Q: What does DFT (r2SCAN) give for Sc2IrAg [P4/mmm]?
A: The average DOS within approximately ±0.2 eV of the Fermi level is 0.571 states/eV per atom and the average v_F is 5.207 10⁵ m/s.

Task: estimate the hybrid DFT (HSE06) result for tantalum digermanide [P4/nmm].
Answer: average DOS within approximately ±0.2 eV of the Fermi level 0.319 states/eV per atom

Task: estimate the HSE03+SOC result for ZnPtAs [F-43m].
Answer: average DOS within approximately ±0.2 eV of the Fermi level 0.325 states/eV per atom, average v_F 8.515 10⁵ m/s, polycrystalline shear modulus in the Voigt-Reuss-Hill approximation 13.53 GPa, modulus of elasticity (Hill average) 39.22 GPa, elastic stiffness constant C11 146.1 GPa and elastic stiffness constant C12 121.7 GPa

Task: estimate the DFT (r2SCAN) result for InAl2P2Sb [P3m1].
Answer: average DOS within approximately ±0.2 eV of the Fermi level 0.064 states/eV per atom

Task: estimate the DFT (r2SCAN) result for plumbic oxide [I41/amd] (under biaxial strain of +3% in the (100) plane).
Answer: average DOS within approximately ±0.2 eV of the Fermi level 0.609 states/eV per atom, E_strain 16.37 meV/atom and mean in-plane stress σ_∥ (positive = tensile) 5.070 GPa

Task: estimate the AM05 result for BaPbNb2O6 [Fm-3m] (7.5 GPa).
Answer: average DOS within approximately ±0.2 eV of the Fermi level 0.288 states/eV per atom

Task: estimate the LDA (VWN) result for 3R-NbS2 [R3m].
Answer: average DOS within approximately ±0.2 eV of the Fermi level 0.942 states/eV per atom and average v_F 2.280 10⁵ m/s

Task: estimate the DFT (PBEsol) result for Nb2TiMo3 [Cmm2].
Answer: average DOS within approximately ±0.2 eV of the Fermi level 0.988 states/eV per atom, polycrystalline shear modulus in the Voigt-Reuss-Hill approximation 73.85 GPa, modulus of elasticity (Hill average) 198.0 GPa, free-carrier plasma energy averaged over all directions 6.092 eV, direction-averaged ρλ 7.429 10⁻¹⁶ Ω m² and ν_H 0.341

Task: estimate the DFT (r2SCAN) result for TaN [P-62m] (+1.6% biaxial strain in the (0001) plane, other dimensions held).
Answer: average DOS within approximately ±0.2 eV of the Fermi level 0.090 states/eV per atom, E_strain 13.80 meV/atom and mean in-plane stress σ_∥ (positive = tensile) 11.77 GPa

Task: estimate the hybrid DFT (HSE06) result for TiNbAu [P-3m1].
Answer: average DOS within approximately ±0.2 eV of the Fermi level 0.383 states/eV per atom

Task: estimate the DFT (PBEsol) result for SrMgAg5 [I-4m2] (+0.75% uniaxial strain along [001]).
Answer: average DOS within approximately ±0.2 eV of the Fermi level 0.397 states/eV per atom, E_strain 0.335 meV/atom and stress along the uniaxial loading direction (positive for tension) 0.729 GPa

Task: estimate the optB88-vdW result for WPt3 [P4/mmm].
Answer: average DOS within approximately ±0.2 eV of the Fermi level 0.677 states/eV per atom and average v_F 5.912 10⁵ m/s

Task: estimate the LAK result for AgSnF6 [P-1] (+3% biaxial strain in the (001) plane, other dimensions held).
Answer: average DOS within approximately ±0.2 eV of the Fermi level 0.593 states/eV per atom

Q: What does r²SCAN+D3(BJ) give for Pd4ZnGaP [P4/mmm] (remark: doubtful)?
A: The average DOS within approximately ±0.2 eV of the Fermi level is 0.551 states/eV per atom.

Q: What does WC give for ZrPd2Cd [Fm-3m] (using the ZrPd2In cell parameters)?
A: The average DOS within approximately ±0.2 eV of the Fermi level is 0.674 states/eV per atom and the average v_F is 4.921 10⁵ m/s.

Task: estimate the DFT (LDA) result for MgMnCo2 [P4/mmm] (-0.75% biaxial strain in the (001) plane).
Answer: average DOS within approximately ±0.2 eV of the Fermi level 0.944 states/eV per atom, average v_F 1.832 10⁵ m/s, electron spin polarization in an energy window around E_F 47.23 % and largest local spin magnetic moment μ_spin 1.905 μ_B